We ran DFT-PBEsol on CoPt2Ge4 (No. 12) and found that its lowest optical phonon at the zone centre (negative if imaginary) is 79.17 cm⁻¹.
We ran DFT-PBEsol on TiNb (110) (No. 123) (thickness t = 7.2 Å) and found that its density of states within about 0.2 eV of the Fermi level is 1.710 states/eV per atom.
We ran BEEF-vdW on gallium incorporated on the aluminum sublattice (Ga_Al) (9-fold site) in PdAl5 (No. 140) (site fraction 1/40) and found that its substitution energy is 0.0 eV.
When TaMnNiRh5 (No. 47) is calculated with DFT-r2SCAN, the mean distance from Ni to its 12 nearest neighbours is 2.677 Å.
When a neutral copper interstitial defect (Cu_i) in Mg2CdZn5O8 (No. 160) (48-atom cell, chemical potentials of the pure elements) is calculated with WC (remark: doubtful: it includes the strain energy of another functional's geometry), the formation energy is 2.1 eV.
When Hf2IrPd (No. 63) is calculated with OFR2, the density of states within about 0.2 eV of the Fermi level is 0.660 states/eV per atom.
We ran DFT-r2SCAN on the (100) surface of SrPt2ZnGe (I-4m2) (10.8 Å film) and found that its mean distance to the nearest neighbour is 2.633 Å, its distance between the film's outermost nuclei is 8.895 Å and its shortest distance between two atoms is 2.414 Å.
When chromium incorporated on the iron sublattice (Cr_Fe) in MnFe (No. 187) (site fraction 1/18) is calculated with SevenNet-l3i5 (machine-learned potential), the substitution energy is -0.5 eV.
We ran DFT-r2SCAN on vanadium incorporated on the silicon sublattice in CdI2-type SiS2 (site fraction 1/9) and found that its net spin moment of the cell is 1 μB and its largest spin moment on one atom is 1.122 μB.
We ran SevenNet-0 (machine-learned potential) on bromine incorporated on the chlorine sublattice (Br_Cl) (2-fold site) in H8CdCuO4Cl4 (No. 2) (site fraction 1/12) and found that its substitution energy is 0.3 eV.
We ran WC on SrCo2Ga9 (No. 191) (remark: doubtful) and found that its density of states within about 0.4 eV of the Fermi level is 0.246 states/eV per atom.
When Sr4CdInSn2 (No. 25) is calculated with DFT-r2SCAN, the density of states within about 0.4 eV of the Fermi level is 0.594 states/eV per atom.
We ran r2SCAN+D4+SOC on phosphorus incorporated on the sulfur sublattice (P_S) (next to 4 Cd) in Cd3ZnS2Te2 (No. 6) (site fraction 1/8) (remark: doubtful: it includes the strain energy of another functional's geometry) and found that its substitution energy is 2.3 eV.
When gold incorporated on the mercury sublattice (Au_Hg) in Mg2CdHgSe4 (No. 121) (site fraction 1/4) is calculated with DFT-HSE06, the calculated widest gap near the Fermi level is 1.265 eV, the calculated gap between filled and empty levels is 0.000 eV and the largest spin moment on one atom is 0.225 μB.
When a neutral vacant cobalt site (Vac_Co) (next to 6 Al, 6 Co and 2 Nb) in NbCo6Al5 (No. 65) (36-atom supercell) is calculated with DFT-PBEsol, the density of states within about 0.4 eV of the Fermi level is 0.591 states/eV per atom, the spin polarisation near the Fermi level is 13.01 %, the net spin moment of the cell is 3.379 μB and the largest spin moment on one atom is 0.355 μB.
We ran DFT-HSE06 on Cu2Al4AsPSe4 (C222) and found that its hole mass (harmonic mean over directions) is 0.429 m_e.